crystal	case	functional	remark	result
the reaction Mo(EtCp)2* → Mo(EtCp)* + (EtCp)* on Mo(110)	-	harmonic transition-state theory on rev-vdW-DF2	this method missed its lab check on barriers	log10(k_f/s⁻¹) at 200 °C 7.2; log10(k_f/s⁻¹) at 300 °C 8.2; log10(k_f/s⁻¹) at 400 °C 9.0; log10(k_rev/s⁻¹) at 300 °C, per site at unit coverages 8.0
elementary step *O2 → 2 *O on Ru(0001) in the presence of 1.9 adsorbed EtCp per nm²	surface cell area 1.59 nm²	harmonic transition-state theory on r2SCAN+rVV10//rev-vdW-DF2	the same calculation in rev-vdW-DF2 missed its lab check on clean surfaces' barriers; an adsorbed state may be short-lived; no saddle, as the path falls straight to the products	log10(k_f/s⁻¹) at 200 °C 13.0; log10(k_f/s⁻¹) at 300 °C 13.1; log10(k_f/s⁻¹) at 400 °C 13.1